First-principles data

formula	space group	system	functional	remark	calculated VBM–CBM gap [eV]	measured
HfZrCo2Zn	Imm2	+2.25% strain along the [010] axis, no transverse cell relaxation	OFR2	-	0.0	-
Ti2MoZr6N3	C2/m	[010] axis strained uniaxially by -2%	HSE06	-	0.0	-
Ba2Sr2ZnCd	Amm2	-	vdW-DF-C09	-	0.0	-
ScInGaN3	P3m1	[0001] axis strained uniaxially by +1.5%	HSE06	-	2.7	-
BaAu2Sn2	I4/mmm	[110], [001] shear strain component = +1.5%	optB88-vdW	-	0.0	-
PdIrGeSi	Cmmm	-	HSE06	-	0.0	-
Y2O2Te	I4/mmm	at 2.5 GPa	TASK	-	2.2	-
LaNiZnSi	R3m	-	HSE06	-	0.0	-
rhombohedral Sb	R-3m	(10-10)-plane biaxial strain: +3%	v2-sregTM	-	0.0	unstrained Sb (amorphous): band gap 0.1 eV
GaCl	Cmcm	+1.6% strain along the [001] axis, no transverse cell relaxation	HSE06+D3(BJ)	doubtful: it relaxed to a cell whose proportions differ from the given one's by over 8%	1.2	-
Zn5S2SeTe2	C2/m	-	HSE06	-	0.0	-
TiZnBi	I4/mmm	-	HSE06	-	0.0	-